Calculated properties

Formula  Space group  Case  Method  Remark  Result
SnF4(001)  -  reaction Sn* + 4 F* + 2 Hacnac(g) → Sn vacancy + SnF2(acnac)2(g) + 2 HF(g) (acnac = 4-iminopent-2-en-2-olate) at a top Sn atom (originally bonded to 6 F), 1.65 nm² cell  RPBE//r2SCAN+rVV10  r2SCAN+rVV10 missed its lab check on which materials etch  overall reaction energy, normalized per atom removed 1.18 eV
clean Ir(111)  -  band of the symmetric Ir-O stretch of O bonded to three Ir (one mode per cell) at the reacting site after the step MoO2Cl2 → MoOCl2* + O*, 1.0 nm² cell  r2SCAN+rVV10  not checked against measurements; the product may have lower forms  integrated IR absorption intensity per cell, polarised along the surface normal 1.9 km/mol
C  Fd-3m, No. 227  substitutional N impurity, net spin 0 μB at charge +1 and 1 μB at charge 0  r2SCAN + one-dimensional multiphonon theory with HSE06 coupling  the carrier changes its orbital on the way; such values missed their lab check badly, and real capture can be far faster  direct multiphonon hole capture cross-section at 300 K, charge state 0 1.2e-24 cm²
amorphous SiO2 film with W(110) top and bottom electrodes and 1.8 × 10¹⁴ cm⁻² of extra oxygen  -  O vacancy (1.7 Å into the amorphous SiO2 from the electrode's outer plane; nearest its centre are Si at 1.1 Å, O at 1.9 Å and W at 2.0 Å) in a stack  PBEsol on r2SCAN geometries  atoms' shifts narrowly missed their lab check; one small model of the interface; the stack has a lower, rebuilt form  initial-state O 1s binding energy shift due to the defect, for a single atom 3.9 Å from the defect centre -0.02 eV; initial-state O 1s core-electron binding energy shift (ΔCEBE) induced by the defect on one atom lying 4.0 Å from its centre, the lower in value of 2 classes at that radius -0.07 eV; defect-induced initial-state O 1s binding-energy shift for one atom 4.0 Å from the defect center (higher-valued of 2 site types at that distance) 0.00 eV
amorphous In-Ga-Zn oxide (In:Ga:Zn = 1:1:2)  -  O atom (bonded to 1 In, 1 Ga and 2 Zn; 2.70 Å from the defect) at an O vacancy (charge +2; the missing O was bonded to 2 In, 1 Ga and 1 Zn; nearest metals In at 2.3 Å, Zn at 2.5 Å, Ga at 2.8 Å, In at 2.8 Å and Ga at 3.0 Å)  LAK on r2SCAN geometries  such values missed their lab check; a learned potential made the glass  ¹⁷O quadrupolar coupling constant C_Q -1.28 MHz
amorphous gallium zinc oxide with an atomic Ga:Zn ratio of 1:1  -  O atom (neighbours Ga at 1.83 Å (which has 4 O), Ga at 1.90 Å (4 O), Zn at 1.98 Å (4 O); 3.75 Å from the defect) at an O vacancy (charge 0; the missing O was bonded to 2 Ga and 2 Zn; nearest metals Ga at 1.2 Å, Ga at 1.6 Å, Zn at 2.4 Å, Zn at 2.4 Å and Zn at 3.4 Å)  r2SCAN ΔSCF  not checked against measurements; a learned potential made the glass  O 1s core-level shift (CLS) from the mean O binding energy in the pristine film -0.28 eV
zinc-blende GaAs  F-43m  S on As's site next to a vacancy of Ga, in its lowest form at each charge  r2SCAN  -  charge-state -1 relaxation volume, Fermi level pinned to the valence band edge -16.5 Å^3; relaxation volume for q = -1, EF at the CBM -34.3 Å^3; biaxial strain coefficient of the defect formation energy ((001) plane, tensile positive), lowest value over all orientations, charge state -1, Fermi energy at the valence-band edge 60 meV/%; largest (most positive) strain derivative of the formation energy among defect orientations, (001) biaxial tension, charge state -1, Fermi level at the valence band maximum 98 meV/%; strain derivative of the defect formation energy for uniaxial stress along [110] (tensile strain positive), charge state -1, EF at the VBM, minimum over defect orientations 18 meV/%; maximum strain derivative of the defect formation energy over orientations, uniaxial tension along [110], charge state -1, Fermi level at the VBM 79 meV/%
amorphous indium zinc oxide with an atomic In:Zn ratio of 2:1  -  In atom (bonded to 5 O; 4.00 Å from the defect) at an O vacancy (charge 0; the missing O was bonded to 3 In and 1 Zn; nearest metals Zn at 1.8 Å, In at 1.8 Å, In at 2.5 Å, In at 2.7 Å and Zn at 3.8 Å)  r2SCAN  such values missed their lab check, which had only other elements; a learned potential made the glass  ¹¹⁵In quadrupolar coupling constant C_Q 378 MHz; electric-field-gradient (EFG) asymmetry η 0.48
TaC  Fm-3m, No. 225  freestanding nanowire (growth direction [111], diameter 0.61 nm), 20 atoms per repeat, as Ta10C10, 300 K, current along the wire  r2SCAN  not checked against measurements; magnetic here, unlike the bulk, perhaps spuriously  G_ball 0.983 G₀; specific ballistic conductance Gb/A 0.264 ×10¹⁵ S/m²; ballistic conductance per area normalized to the bulk value 0.233; σ/σ_bulk in the constant relaxation time approximation with τ = τ_bulk 0.0608; percentage of ballistic conductance carried by majority-spin electrons 100 %
the gas-phase ligand exchange Ta(CH3)3Cl2 + Zn(C2H5)2 → Ta(C2H5)(CH3)3Cl + Zn(C2H5)Cl  -  -  r2SCAN-D4 on a saddle from the learned potential OrbMol-v2  not checked against measurements; DFT didn't confirm this saddle  saddle-point electronic energy on the singlet PES relative to the reactant asymptote 19.7 kJ/mol
NbC  Fm-3m  Re migration by the vacancy mechanism, on Nb's site, paired with a vacancy of Nb  optB86b-vdW on r2SCAN geometries  the same calculation in r2SCAN missed its lab check  activation energy of diffusion at a fixed vacancy concentration 4.30 eV
amorphous In-Ga oxide (In:Ga = 1:2)  -  Ga atom (bonded to 4 O at 1.83 to 1.88 Å) (the higher in coupling of 2 such), defect-free, quenched sample 3  r2SCAN with semicore states  such values missed their lab check; a learned potential made the glass  ⁷¹Ga NMR quadrupolar coupling parameter C_Q 7.3 MHz
zinc blende AlN with Ca on 12.5% of the cation sites and compensating vacancies on 4.17% of the N sites  -  stress-free, one quasi-random Al42Ca6N46 cell  r2SCAN+rVV10  -  crystal volume per cation-sublattice site 22.27 Å^3
H_i near the SiO2/Al0.25Ga0.75N interface, both polar faces of Al0.25Ga0.75N  -  3.6 Å into the amorphous SiO2 from interface 2, the N face, (000-1), of Al0.25Ga0.75N against SiO2, bonded to 1 O at charge +1, bonded to 1 Ga at charge -1, Fermi level at the VBM of Al0.25Ga0.75N, against H2 molecules  r2SCAN  one site in one model; includes a wider rearrangement of the stack; not checked against measurements  formation energy of the -1 charge state 2.92 eV
bare (110) surface of RuAl  -  ordered monolayer of the carboxylic acid C7HF5O2 (R-COOH → RCOO* + ½ H2, R = pentafluorophenyl), 3.99 molecules per nm², 2 per cell  rev-vdW-DF2  this kind of calculation missed its lab check; r2SCAN+rVV10's magnetism here may be an artefact; such tilts were far too large  average tail tilt angle from the surface normal 15.5 °
InGaZnO4 in the R3m structure with 11.1% B occupancy of the In positions (dopant density 1.4×10²¹ cm⁻³)  -  crystal with Ga and Zn in separate layers, periodic array of neutral dopants, at the undoped r2SCAN lattice, site symmetry m, no spin-orbit coupling  r2SCAN  not checked against measurements; another form is close in energy, and other methods may prefer it  calculated eigenvalue gap between occupied and empty bands of the doped system on the k-mesh used 1.698 eV